Calculated properties

EV93 predicts that Mg4Zn3 (R-3) has a density of states within about 0.4 eV of the Fermi level of 0.314 states/eV per atom. rSCAN gives Ta2TiCr3P3 (Amm2) (remark: doubtful: it includes the strain energy of another functional's geometry) a formation energy of -0.78 eV per atom. PBEsol predicts that a thin (010)-oriented layer of Mn2Ag2AlS6 (thickness ≈ 10 Å, indices referred to the ordered cell) has a work function of 5.40 eV. HSE06 predicts that Sc6GeS5 (C2/m) has a density of states within about 0.4 eV of the Fermi level of 0.366 states/eV per atom. r2SCAN+rVV10 gives the (010) surface of Cd4HgS4Se (Cm) (6.2 Å film) a surface energy of 0.54 J/m². PBEsol gives Sr2In3Bi2 (110) (C2/m) (film thickness 9.5 Å) a work function of 3.26 eV. vdW-DF-C09 predicts that Ti2Rh (001) (I4/mmm) (film thickness 14.5 Å) (remark: doubtful: it includes the strain energy of another functional's geometry) has a surface energy of 3.21 J/m². MACE-MPA-0+D3(BJ) (machine-learned potential) predicts that RbCdIrCl6 (11-20) (P312) (film thickness 13.0 Å) has a surface energy of 0.43 J/m².